Relaxed structures from a DFT study of Ga on Si's site at the perfect 60° dislocation in Si (Fd-3m)

They can include metastable forms and reference structures, such as a clean host or a free molecule. Learned potentials proposed many of the starting structures, and made any amorphous part.

The defect in the dipole's cell (GaSi575), relaxed in r2SCAN:
576
Lattice="18.2425 -18.9558 -1.0481 21.6862 18.9558 0.6063 0 0 15.3992" pbc="T T T"
Si 23.821 -0.402 -0.18
Si 25.955 0.46 -0.188
Si 17.628 -2.762 -0.064
Si 19.821 -16.201 0.008
Si 22.107 -15.403 0.021
Si 20.052 -6.722 0.048
Si 22.263 -5.925 0.046
Si 15.477 -3.597 0.004
Si 22.098 -3.558 -0.029
Si 24.303 -2.743 -0.015
Si 15.476 -15.434 0.062
Si 15.635 -13.083 0.134
Si 22.274 -13.034 0.07
Si 17.841 -12.252 0.087
Si 24.548 -12.269 0.11
Si 17.891 -9.892 0.105
Si 24.596 -9.874 0.106
Si 20.102 -9.087 0.08
Si 13.501 -6.833 0.143
Si 26.845 -6.645 0.117
Si 15.643 -5.95 0.084
Si 29.076 -3.293 0.137
Si 11.299 -3.178 0.14
Si 13.54 -9.151 0.173
Si 26.852 -9.072 0.165
Si 29.098 -5.752 0.176
Si 11.34 -9.882 0.342
Si 31.533 -2.637 0.341
Si 10.893 -0.93 0.328
Si 32.226 -0.328 0.442
Si 9.128 -6.141 0.479
Si 38.797 -0.425 0.512
Si 34.5 0.395 0.514
Si 6.913 -6.784 0.603
Si 9.145 -3.856 0.588
Si 34.943 2.73 0.726
Si 4.992 -2.746 0.755
Si 30.792 3.841 0.89
Si 33.023 6.769 0.877
Si 5.435 -0.411 0.967
Si 7.71 0.311 1.037
Si 1.145 0.411 0.973
Si 30.808 6.125 1.002
Si 29.045 0.911 1.148
Si 8.4 2.619 1.132
Si 28.597 9.867 1.139
Si 28.638 3.159 1.338
Si 10.842 3.29 1.341
Si 10.841 5.743 1.296
Si 26.437 6.817 1.337
Si 13.087 9.053 1.316
Si 26.397 9.135 1.308
Si 24.301 13.068 1.348
Si 17.674 5.913 1.433
Si 24.291 5.942 1.4
Si 13.096 6.63 1.363
Si 19.886 6.71 1.432
Si 19.834 9.074 1.401
Si 15.341 9.863 1.374
Si 22.045 9.879 1.376
Si 22.094 12.239 1.395
Si 15.386 12.26 1.367
Si 17.662 13.021 1.412
Si 24.46 15.419 1.419
Si 15.622 2.724 1.495
Si 22.307 2.748 1.545
Si 17.831 3.547 1.515
Si 24.456 3.591 1.482
Si 17.841 15.39 1.466
Si 20.123 16.187 1.478
Si 13.976 -0.457 1.672
Si 20.537 -0.412 1.727
Si 16.115 0.388 1.661
Si 22.715 0.405 1.735
Si 27.181 -0.295 1.754
Si 18.754 -15.4 1.944
Si 18.752 -3.568 1.88
Si 25.543 -3.495 1.94
Si 14.375 -2.807 1.922
Si 20.935 -2.761 1.871
Si 16.517 -16.238 1.967
Si 18.929 -13.04 2.001
Si 21.168 -12.238 1.995
Si 21.221 -9.87 2.005
Si 16.796 -9.099 2.035
Si 23.459 -9.079 2.021
Si 16.739 -6.745 2.01
Si 23.423 -6.698 1.984
Si 18.924 -5.929 1.965
Si 25.657 -5.881 2.02
Si 12.363 -3.907 2.045
Si 27.789 -2.609 2.004
Si 14.574 -12.263 2.066
Si 14.611 -9.926 2.095
Si 27.974 -9.919 2.11
Si 30.225 -6.615 2.13
Si 12.436 -6.189 2.12
Si 32.516 -5.879 2.242
Si 10.236 -9.163 2.304
Si 32.634 -3.49 2.278
Si 34.985 -2.763 2.346
Si 31.168 0.708 2.265
Si 10.23 -6.863 2.366
Si 35.498 -0.431 2.436
Si 8.127 -2.95 2.547
Si 37.767 0.379 2.454
Si 5.865 -5.963 2.55
Si 5.941 -3.638 2.649
Si 33.951 3.613 2.667
Si 10.847 -0.897 2.774
Si 31.748 2.934 2.759
Si 34.054 5.943 2.775
Si 2.191 -0.398 2.898
Si 4.478 0.405 2.935
Si 8.569 -0.669 2.957
Si 4.953 2.743 2.994
Si 29.715 6.828 2.976
Si 29.697 9.13 3.037
Si 7.3 3.466 3.059
Si 7.42 5.857 3.092
Si 27.549 6.047 3.244
Si 9.709 6.601 3.197
Si 11.963 9.905 3.219
Si 25.308 9.935 3.226
Si 12.15 2.624 3.322
Si 14.286 5.874 3.307
Si 16.52 6.692 3.346
Si 23.187 6.733 3.321
Si 16.479 9.073 3.309
Si 23.133 9.086 3.295
Si 18.719 9.859 3.326
Si 18.771 12.229 3.335
Si 25.345 12.261 3.259
Si 21.012 13.029 3.331
Si 25.557 2.797 3.42
Si 14.398 3.492 3.385
Si 21.174 3.558 3.449
Si 27.647 3.722 3.371
Si 21.004 5.917 3.364
Si 21.195 15.39 3.392
Si 23.437 16.22 3.373
Si 12.691 0.306 3.501
Si 18.99 2.748 3.463
Si 17.22 -0.424 3.628
Si 19.384 0.401 3.622
Si 23.926 -0.39 3.682
Si 26.095 0.488 3.683
Si 15.483 -3.602 3.849
Si 22.109 -3.553 3.814
Si 17.63 -2.768 3.793
Si 24.326 -2.739 3.837
Si 19.82 -16.198 3.859
Si 15.461 -15.434 3.899
Si 22.102 -15.395 3.869
Si 22.272 -13.029 3.919
Si 17.839 -12.253 3.934
Si 20.102 -9.086 3.928
Si 20.052 -6.719 3.895
Si 15.642 -5.957 3.939
Si 22.266 -5.922 3.896
Si 11.221 -2.998 3.854
Si 15.629 -13.079 3.972
Si 24.546 -12.265 3.958
Si 17.89 -9.891 3.954
Si 24.594 -9.872 3.956
Si 26.85 -9.073 4.015
Si 13.513 -6.873 4.048
Si 26.839 -6.647 3.97
Si 29.091 -5.761 4.031
Si 29.074 -3.309 3.979
Si 13.543 -9.184 4.052
Si 11.337 -9.906 4.197
Si 31.503 -2.642 4.19
Si 32.055 -0.305 4.208
Si 9.137 -6.096 4.317
Si 34.4 0.406 4.325
Si 6.923 -6.757 4.445
Si 9.137 -3.798 4.413
Si 38.805 -0.43 4.366
Si 5.02 -2.747 4.621
Si 34.919 2.732 4.56
Si 33.013 6.742 4.735
Si 1.132 0.417 4.816
Si 30.8 3.782 4.767
Si 5.538 -0.422 4.857
Si 30.799 6.08 4.864
Si 7.881 0.29 4.974
Si 8.434 2.626 4.993
Si 28.6 9.891 4.983
Si 10.848 5.749 5.15
Si 26.425 6.857 5.133
Si 26.393 9.168 5.129
Si 10.858 3.299 5.199
Si 24.293 5.946 5.24
Si 13.098 6.637 5.211
Si 13.086 9.063 5.165
Si 15.343 9.862 5.225
Si 22.047 9.878 5.228
Si 22.097 12.239 5.248
Si 15.388 12.256 5.224
Si 24.308 13.063 5.209
Si 15.612 2.722 5.343
Si 28.716 2.979 5.327
Si 24.447 3.593 5.329
Si 17.672 5.908 5.285
Si 19.885 6.706 5.286
Si 19.834 9.072 5.253
Si 17.663 13.016 5.263
Si 17.833 15.384 5.313
Si 24.479 15.418 5.282
Si 20.117 16.184 5.323
Si 22.3 2.753 5.386
Si 17.827 3.54 5.367
Si 13.844 -0.503 5.496
Si 16.011 0.374 5.497
Si 22.713 0.409 5.55
Si 20.549 -0.413 5.555
Si 18.757 -3.572 5.729
Si 20.939 -2.761 5.715
Si 27.242 -0.321 5.679
Si 16.503 -16.234 5.81
Si 18.746 -15.404 5.792
Si 21.165 -12.241 5.847
Si 23.419 -6.703 5.836
Si 18.932 -5.931 5.817
Si 12.29 -3.739 5.809
Si 25.539 -3.504 5.797
Si 14.377 -2.811 5.761
Si 18.924 -13.042 5.851
Si 14.592 -12.276 5.921
Si 21.218 -9.872 5.856
Si 16.801 -9.097 5.886
Si 23.457 -9.084 5.873
Si 16.748 -6.742 5.861
Si 12.388 -6.064 5.936
Si 25.654 -5.888 5.877
Si 27.791 -2.641 5.853
Si 14.629 -9.95 5.954
Si 27.975 -9.914 5.962
Si 30.223 -6.608 5.991
Si 10.239 -9.145 6.144
Si 32.514 -5.868 6.092
Si 32.632 -3.476 6.131
Si 10.222 -6.843 6.205
Si 34.983 -2.757 6.19
Si 35.458 -0.419 6.249
Si 31.366 0.652 6.227
Si 37.747 0.383 6.285
Si 5.882 -5.959 6.406
Si 8.188 -2.95 6.421
Si 29.088 0.88 6.412
Si 5.985 -3.629 6.513
Si 33.995 3.622 6.531
Si 31.809 2.934 6.634
Si 34.071 5.948 6.63
Si 2.171 -0.394 6.727
Si 4.44 0.417 6.744
Si 4.952 2.748 6.835
Si 29.707 6.848 6.815
Si 8.77 -0.726 6.915
Si 7.299 3.481 6.899
Si 7.419 5.868 6.938
Si 29.7 9.148 6.877
Si 9.709 6.607 7.046
Si 27.574 3.891 7.135
Si 27.501 6.172 7.061
Si 23.14 9.084 7.146
Si 11.964 9.909 7.071
Si 25.325 9.91 7.086
Si 25.362 12.247 7.115
Si 12.152 2.592 7.18
Si 14.394 3.481 7.236
Si 14.283 5.865 7.156
Si 21.013 5.915 7.215
Si 16.516 6.687 7.196
Si 23.198 6.73 7.171
Si 16.477 9.068 7.159
Si 18.716 9.857 7.175
Si 18.768 12.225 7.186
Si 21.007 13.026 7.179
Si 21.188 15.387 7.235
Si 23.423 16.224 7.211
Si 18.996 2.747 7.313
Si 25.554 2.799 7.253
Si 21.182 3.554 7.302
Si 17.221 -0.42 7.444
Si 12.754 0.279 7.424
Si 23.819 -0.402 7.515
Si 19.398 0.399 7.453
Si 25.954 0.456 7.502
Si 17.628 -2.762 7.636
Si 19.821 -16.201 7.707
Si 22.107 -15.402 7.72
Si 20.051 -6.723 7.749
Si 22.263 -5.925 7.749
Si 15.477 -3.597 7.704
Si 22.099 -3.559 7.659
Si 24.304 -2.742 7.684
Si 15.476 -15.434 7.762
Si 15.635 -13.083 7.833
Si 22.274 -13.034 7.77
Si 17.841 -12.252 7.786
Si 24.548 -12.269 7.811
Si 17.89 -9.892 7.805
Si 24.595 -9.874 7.808
Si 20.101 -9.087 7.78
Si 13.5 -6.833 7.843
Si 26.844 -6.645 7.825
Si 15.643 -5.95 7.784
Si 29.069 -3.293 7.838
Si 11.299 -3.178 7.841
Si 13.54 -9.151 7.872
Si 26.851 -9.072 7.869
Si 29.096 -5.752 7.896
Si 11.34 -9.882 8.041
Si 10.893 -0.93 8.029
Si 31.53 -2.638 8.062
Si 32.224 -0.328 8.149
Si 9.128 -6.141 8.179
Si 38.797 -0.425 8.209
Si 34.499 0.395 8.218
Si 6.913 -6.784 8.303
Si 9.144 -3.856 8.289
Si 34.943 2.73 8.427
Si 4.992 -2.746 8.454
Si 30.792 3.841 8.592
Si 33.023 6.769 8.577
Si 5.436 -0.411 8.666
Si 7.71 0.31 8.736
Si 1.146 0.411 8.67
Si 30.808 6.126 8.702
Si 8.4 2.619 8.831
Si 28.596 9.867 8.839
Si 29.038 0.909 8.86
Si 28.639 3.158 9.04
Si 10.842 3.29 9.04
Si 10.841 5.743 8.995
Si 26.437 6.818 9.038
Si 13.088 9.051 9.01
Si 26.397 9.135 9.008
Si 24.301 13.067 9.047
Si 17.675 5.912 9.133
Si 24.294 5.936 9.098
Si 13.096 6.628 9.055
Si 19.887 6.709 9.132
Si 19.834 9.073 9.101
Si 15.341 9.863 9.073
Si 22.045 9.878 9.075
Si 22.094 12.238 9.094
Si 15.384 12.261 9.076
Si 17.662 13.021 9.111
Si 24.46 15.419 9.118
Si 15.623 2.724 9.194
Si 22.31 2.746 9.244
Si 17.832 3.546 9.215
Si 24.461 3.583 9.179
Si 17.842 15.39 9.158
Si 20.124 16.187 9.169
Si 13.976 -0.457 9.372
Si 20.54 -0.413 9.426
Si 27.163 -0.296 9.436
Si 16.116 0.387 9.361
Si 22.718 0.404 9.435
Si 18.755 -15.4 9.642
Si 18.757 -3.568 9.578
Si 25.545 -3.486 9.628
Si 14.377 -2.807 9.623
Si 20.942 -2.761 9.568
Si 16.519 -16.238 9.666
Si 18.929 -13.039 9.701
Si 21.167 -12.238 9.695
Si 21.222 -9.87 9.705
Si 16.796 -9.098 9.735
Si 23.459 -9.079 9.723
Si 16.74 -6.744 9.71
Si 23.428 -6.697 9.685
Si 18.925 -5.929 9.666
Si 25.662 -5.876 9.729
Si 12.364 -3.907 9.745
Si 27.764 -2.586 9.688
Si 14.574 -12.263 9.765
Si 14.612 -9.926 9.794
Si 27.975 -9.922 9.812
Si 30.223 -6.636 9.846
Si 12.436 -6.189 9.82
Si 32.51 -5.873 9.947
Si 10.236 -9.163 10.004
Si 32.654 -3.482 9.996
Si 34.996 -2.765 10.038
Si 31.167 0.702 9.976
Si 10.23 -6.863 10.066
Si 35.505 -0.431 10.137
Si 8.126 -2.95 10.247
Si 37.771 0.379 10.151
Si 5.864 -5.963 10.25
Si 5.94 -3.637 10.349
Si 33.951 3.613 10.368
Si 10.847 -0.897 10.474
Si 31.747 2.93 10.459
Si 34.054 5.942 10.474
Si 2.19 -0.398 10.597
Si 4.477 0.405 10.634
Si 8.569 -0.669 10.657
Si 4.952 2.742 10.693
Si 29.715 6.828 10.676
Si 29.697 9.13 10.736
Si 7.299 3.465 10.758
Si 7.42 5.855 10.792
Si 27.549 6.046 10.944
Si 9.708 6.599 10.896
Si 11.968 9.895 10.911
Si 25.307 9.935 10.926
Si 12.149 2.624 11.021
Si 14.285 5.875 11.005
Si 16.519 6.692 11.045
Si 23.189 6.729 11.02
Si 16.478 9.073 11.009
Si 23.134 9.084 10.995
Si 18.718 9.86 11.025
Si 18.77 12.229 11.035
Si 25.344 12.261 10.959
Si 21.011 13.029 11.029
Si 25.558 2.791 11.122
Si 14.397 3.493 11.083
Si 21.177 3.557 11.148
Si 27.646 3.722 11.071
Si 21.005 5.916 11.064
Si 21.192 15.39 11.088
Si 23.434 16.219 11.07
Si 12.691 0.306 11.201
Si 18.993 2.747 11.162
Si 17.223 -0.424 11.329
Si 19.387 0.399 11.322
Si 23.928 -0.392 11.382
Si 26.097 0.484 11.384
Si 15.488 -3.602 11.549
Si 22.116 -3.551 11.513
Si 17.636 -2.767 11.492
Si 24.333 -2.741 11.537
Si 19.819 -16.199 11.558
Si 15.467 -15.429 11.598
Si 22.101 -15.398 11.569
Si 22.27 -13.033 11.619
Si 17.841 -12.251 11.634
Si 20.103 -9.085 11.628
Si 20.055 -6.718 11.595
Si 15.642 -5.957 11.639
Si 22.268 -5.921 11.595
Si 11.221 -2.997 11.554
Si 15.632 -13.076 11.671
Si 24.542 -12.271 11.657
Si 17.891 -9.89 11.653
Si 24.592 -9.881 11.655
Si 26.842 -9.079 11.715
Si 13.513 -6.873 11.747
Si 26.855 -6.66 11.67
Si 29.094 -5.774 11.73
Ga 29.094 -3.286 11.675
Si 13.544 -9.183 11.751
Si 11.337 -9.906 11.897
Si 31.53 -2.624 11.898
Si 32.092 -0.309 11.91
Si 9.137 -6.096 12.017
Si 34.415 0.419 12.026
Si 6.923 -6.757 12.145
Si 9.136 -3.798 12.113
Si 38.805 -0.431 12.065
Si 5.016 -2.747 12.321
Si 34.929 2.738 12.26
Si 33.013 6.742 12.435
Si 1.132 0.416 12.515
Si 30.8 3.782 12.466
Si 5.536 -0.423 12.557
Si 30.799 6.079 12.564
Si 7.879 0.29 12.674
Si 8.433 2.626 12.692
Si 28.599 9.891 12.683
Si 10.847 5.748 12.849
Si 26.424 6.858 12.832
Si 26.393 9.168 12.829
Si 10.857 3.298 12.899
Si 24.294 5.944 12.941
Si 13.098 6.636 12.91
Si 13.086 9.06 12.865
Si 15.341 9.863 12.925
Si 22.046 9.878 12.927
Si 22.096 12.24 12.946
Si 15.387 12.257 12.923
Si 24.307 13.064 12.909
Si 15.612 2.724 13.042
Si 28.716 2.977 13.026
Si 24.449 3.591 13.031
Si 17.671 5.909 12.984
Si 19.885 6.707 12.985
Si 19.833 9.073 12.952
Si 17.662 13.017 12.962
Si 17.836 15.384 13.012
Si 24.475 15.419 12.982
Si 20.118 16.183 13.022
Si 22.301 2.752 13.087
Si 17.828 3.54 13.066
Si 13.844 -0.502 13.195
Si 16.012 0.376 13.196
Si 20.552 -0.413 13.257
Si 22.717 0.409 13.25
Si 18.762 -3.57 13.43
Si 20.946 -2.762 13.416
Si 27.228 -0.325 13.397
Si 16.505 -16.234 13.51
Si 18.747 -15.404 13.493
Si 21.165 -12.242 13.546
Si 23.424 -6.702 13.534
Si 18.933 -5.93 13.516
Si 12.292 -3.739 13.508
Si 25.542 -3.498 13.509
Si 14.379 -2.811 13.46
Si 18.925 -13.043 13.551
Si 14.592 -12.276 13.621
Si 21.219 -9.872 13.555
Si 16.802 -9.096 13.585
Si 23.457 -9.084 13.571
Si 16.749 -6.741 13.56
Si 12.388 -6.063 13.636
Si 25.658 -5.886 13.568
Si 27.769 -2.627 13.573
Si 14.63 -9.95 13.654
Si 27.976 -9.917 13.659
Si 30.223 -6.626 13.672
Si 10.24 -9.145 13.844
Si 32.51 -5.864 13.787
Si 32.657 -3.468 13.816
Si 10.222 -6.843 13.904
Si 34.994 -2.759 13.897
Si 35.466 -0.42 13.948
Si 31.371 0.65 13.917
Si 37.751 0.383 13.986
Si 5.881 -5.958 14.106
Si 8.187 -2.95 14.12
Si 29.088 0.873 14.1
Si 5.984 -3.629 14.213
Si 33.996 3.622 14.23
Si 31.809 2.931 14.333
Si 34.072 5.948 14.33
Si 2.17 -0.394 14.428
Si 4.438 0.416 14.445
Si 4.951 2.747 14.535
Si 29.707 6.848 14.514
Si 8.769 -0.726 14.614
Si 7.298 3.48 14.599
Si 7.419 5.866 14.637
Si 29.7 9.147 14.576
Si 9.708 6.606 14.746
Si 27.572 3.889 14.833
Si 27.501 6.171 14.76
Si 23.139 9.086 14.845
Si 11.968 9.903 14.777
Si 25.325 9.911 14.786
Si 25.361 12.248 14.815
Si 12.152 2.593 14.88
Si 14.393 3.483 14.937
Si 14.281 5.868 14.858
Si 21.012 5.915 14.915
Si 16.515 6.688 14.896
Si 23.197 6.732 14.87
Si 16.476 9.068 14.858
Si 18.715 9.858 14.875
Si 18.767 12.227 14.885
Si 21.007 13.027 14.879
Si 21.184 15.387 14.937
Si 23.42 16.224 14.913
Si 18.995 2.747 15.012
Si 25.551 2.802 14.964
Si 21.181 3.555 15.001
Si 17.221 -0.419 15.144
Si 12.753 0.28 15.123
Si 19.398 0.399 15.153
